Formula & Space group & Functional & Result \\
\hline
tetragonal vanadium beryllide & I4/mmm & r²SCAN & bare conduction-electron plasma energy E$_{p}$ 3.98 eV; smallest principal Drude plasma energy ħω_p 3.28 eV; lowest bulk plasmon energy 20.05 eV; solar absorptance α$_{s}$ (opaque) 45 %; T$_{lum}$ (film thickness 10 nm) 28 %; width of the photon-energy range with hyperbolic dispersion 0.00 eV \\
rhombohedral Cu1 Mg4 Pt2 & R-3m & r²SCAN & bare conduction-electron plasma energy E$_{p}$ 5.63 eV; smallest principal Drude plasma energy ħω_p 4.69 eV; lowest bulk plasmon energy 7.22 eV; negative of the ratio of the real to the imaginary part of the permittivity at 633 nm 1.2; solar absorptance α$_{s}$ (opaque) 28 %; T$_{lum}$ (film thickness 10 nm) 30 % \\
cubic Al1 Ni1 Zn1 Zr1 & F-43m & r²SCAN & bare conduction-electron plasma energy E$_{p}$ 5.00 eV; lowest bulk plasmon energy 15.80 eV; onset of interband transitions 0.69 eV; solar absorptance α$_{s}$ (opaque) 48 %; T$_{lum}$ (film thickness 10 nm) 32 %; mean imaginary part of the interband dielectric function from 800 to 2500 nm 13 \\
orthorhombic B10 Rh1 Y2 & Pbam & r²SCAN & bare conduction-electron plasma energy E$_{p}$ 3.27 eV; smallest principal Drude plasma energy ħω_p 2.78 eV; lowest bulk plasmon energy 18.68 eV; solar absorptance α$_{s}$ (opaque) 58 %; T$_{lum}$ (film thickness 10 nm) 35 %; width of the photon-energy range with hyperbolic dispersion 0.00 eV \\
trigonal Al8 Ca3 Sc1 & P3m1 & r²SCAN & bare conduction-electron plasma energy E$_{p}$ 4.18 eV; smallest principal Drude plasma energy ħω_p 4.08 eV; lowest bulk plasmon energy 13.59 eV; negative of the ratio of the real to the imaginary part of the permittivity at 633 nm 0.04; solar absorptance α$_{s}$ (opaque) 35 %; T$_{lum}$ (film thickness 10 nm) 20 % \\
tetragonal Co1 La2 Sn1 Y1 & P4/mmm & r²SCAN & bare conduction-electron plasma energy E$_{p}$ 3.78 eV; smallest principal Drude plasma energy ħω_p 3.44 eV; lowest bulk plasmon energy 12.12 eV; solar absorptance α$_{s}$ (opaque) 48 %; T$_{lum}$ (film thickness 10 nm) 28 %; width of the photon-energy range with hyperbolic dispersion 0.00 eV \\
orthorhombic CuC$_{5}$O$_{2}$N$_{2}$H$_{3}$Br & Pmc2$_{1}$ & r2SCAN+rVV10 & bare conduction-electron plasma energy E$_{p}$ 1.45 eV; smallest principal Drude plasma energy ħω_p 0.03 eV; lowest bulk plasmon energy 1.01 eV; optical transparency window width ΔE above the plasmon 1.95 eV; solar absorptance α$_{s}$ (opaque) 85 %; T$_{lum}$ (film thickness 10 nm) 88 % \\
tetragonal Ni9 Ta1 Ti2 & P4/mmm & r²SCAN & bare conduction-electron plasma energy E$_{p}$ 2.90 eV; smallest principal Drude plasma energy ħω_p 2.76 eV; lowest bulk plasmon energy 15.42 eV; solar absorptance α$_{s}$ (opaque) 39 %; T$_{lum}$ (film thickness 10 nm) 9 %; width of the photon-energy range with hyperbolic dispersion 0.00 eV \\
Ba3AuIn & Fmmm & r²SCAN & bare conduction-electron plasma energy E$_{p}$ 2.42 eV; smallest principal Drude plasma energy ħω_p 1.85 eV; lowest bulk plasmon energy 8.65 eV; negative of the ratio of the real to the imaginary part of the permittivity at 633 nm 0.27; solar absorptance α$_{s}$ (opaque) 45 %; T$_{lum}$ (film thickness 10 nm) 41 % \\
tetragonal In1 Pd3 Pt4 & I4/mmm & r²SCAN & bare conduction-electron plasma energy E$_{p}$ 4.75 eV; smallest principal Drude plasma energy ħω_p 3.32 eV; lowest bulk plasmon energy 23.92 eV; negative of the ratio of the real to the imaginary part of the permittivity at 633 nm 0.72; solar absorptance α$_{s}$ (opaque) 28 %; T$_{lum}$ (film thickness 10 nm) 20 % \\
Y3MgPt12 & P4/mmm & r²SCAN & bare conduction-electron plasma energy E$_{p}$ 4.30 eV; smallest principal Drude plasma energy ħω_p 3.36 eV; solar absorptance α$_{s}$ (opaque) 41 %; T$_{lum}$ (film thickness 10 nm) 13 %; width of the photon-energy range with hyperbolic dispersion 0.00 eV; mean imaginary part of the interband dielectric function from 800 to 2500 nm 28 \\
tetragonal Al1 Sb2 Zr5 & I4/mcm & r²SCAN & bare conduction-electron plasma energy E$_{p}$ 2.75 eV; smallest principal Drude plasma energy ħω_p 1.87 eV; lowest bulk plasmon energy 17.13 eV; solar absorptance α$_{s}$ (opaque) 46 %; T$_{lum}$ (film thickness 10 nm) 32 %; width of the photon-energy range with hyperbolic dispersion 0.00 eV \\